| Formula | Symmetry | Case | Functional | Remark | Result | experimental value |
|---|---|---|---|---|---|---|
| tetragonal NiCu2Zn | P4/mmm | - | optB88-vdW | - | density of states within about 0.2 eV of the Fermi level 0.285 states/eV per atom; mean Fermi velocity 6.282 10⁵ m/s | - |
| antiperovskite MgCo3C | - | - | SCAN | - | magnetic moment 0.74 μB/atom | - |
| ZrGe2SiO8 | Imm2 | - | AM05 | doubtful: it includes the strain energy of another functional's geometry | energy relative to the Cmm2 order -3.538 meV/atom | - |
| CdSiTe2 | P-6m2 | on the lattice of CdSiSe2 | r2SCAN+rVV10 | doubtful | density of states within about 0.2 eV of the Fermi level 0.143 states/eV per atom | - |
| rhombohedral CuAg7O4 | R-3m | - | mBJ | - | hole mass (harmonic mean over directions) 0.676 m_e | - |
| tetragonal LiLaSn2O6 | I-42m | - | SevenNet-0 (machine-learned potential) | without LO-TO splitting | highest zone-center phonon 747 cm-1 | - |
| hexagonal GeSSe | P63mc | - | PBE+D3(BJ) | - | elastic constant C44 10.88 GPa; Poisson's ratio (Hill average) 0.265 | - |
| monoclinic K3TaNb2O9 | Cm | - | PBE0@PBE | - | computed smallest direct gap 4.952 eV | - |
| orthorhombic CuMnSeTe | Fmm2 | - | rev-vdW-DF2 | not the ground state | computed band gap 0.00 eV | - |
| TbMn2Cu2Al8 | C2/m | - | GGA-PBE | - | formation energy -0.32 eV/atom | - |
| monoclinic ZrTiN2O | Cm | ε_[100] = -1.6%, uniaxial | GGA-PBEsol | - | energy relative to the unstrained cell 1.489 meV/atom; uniaxial stress, positive in tension -2.628 GPa | - |
| tetragonal YAu2 | I4/mmm | - | GGA-PBEsol | - | lowest optical phonon at the zone centre (negative if imaginary) 79.55 cm⁻¹ | - |
| β-tin Si | I41/amd | - | GGA-PBEsol | - | density 3.103 g/cm³; mean distance to the nearest neighbour 2.480 Å; lattice constant a 4.783 Å; lattice constant c 2.627 Å; mean distance from the Si site to its 6 nearest neighbours 2.529 Å | Si (diamond, Fd-3m): density 2.32 g/cm³ (293 K) |
| tetragonal Ba2ZrSnO6 | P4/mmm | (110) in-plane biaxial strain of -1.2% | GGA-PBEsol | - | lowest optical phonon at the zone centre (negative if imaginary) 87.05 cm⁻¹; mean electronic relative permittivity 4.683; long-wavelength refractive index (mean over directions) 2.164 | - |
| SiO2 | I4/mmm | +0.5% biaxial strain in the (001) plane | r²SCAN | doubtful | hole mass (harmonic mean over directions) 1.736 m_e | - |
| tetragonal RbZrFeAs2 | I-4m2 | collinear AFM, moments changing sign from one (101) plane to the next | GGA-PBE | - | density of states within about 0.4 eV of the Fermi level 0.564 states/eV per atom; largest spin moment on one atom 2.817 μB | - |